| Formula | Symmetry | System | Method | Remark | Result |
|---|---|---|---|---|---|
| orthorhombic SrYAgSTe2 | Cmcm | - | PET-MAD-S 1.6 (machine-learned potential) | - | cell volume per atom 28.0 Å3/atom |
| cubic Ti6PdAu | Pm-3 | Li_Pd, on 1 of 4 sublattice sites | HSE06 hybrid DFT | doubtful: it includes the strain energy of another functional's geometry | substitutional energy 3.00 eV |
| triclinic La13Zn2 | P-1 | La_i (q = 0), 30-atom host supercell | HISS | - | near-Fermi-level density of states (DOS, window half-width ≈ 0.4 eV) 0.981 states/eV per atom |
| monoclinic TaMo4S10 | Cm | - | GFN1-xTB (tight binding) | - | near-Fermi-level density of states (DOS, window half-width ≈ 0.4 eV) 0.512 states/eV per atom |
| SnBiSe3 | P21/m | (010) surface, 8.1 Å film | HSE06 hybrid DFT | - | calculated E_gap 1.51 eV |
| hexagonal ScNi2Al3 | P6_3/mmc | Va_Al (q = 0) (4-fold site), 48-atom host supercell | DFT (PBEsol) | - | near-Fermi-level density of states (DOS, window half-width ≈ 0.4 eV) 0.422 states/eV per atom |
| tetragonal Ca4Pd2N | I4/mmm | H_N, on 1 of 5 sublattice sites | optB88-vdW | - | near-Fermi-level density of states (DOS, window half-width ≈ 0.4 eV) 0.449 states/eV per atom |
| HfCoAs | Pnma | neutral Co vacancy, 24-atom cell | r²SCAN+rVV10 | - | near-Fermi-level density of states (DOS, window half-width ≈ 0.4 eV) 0.448 states/eV per atom |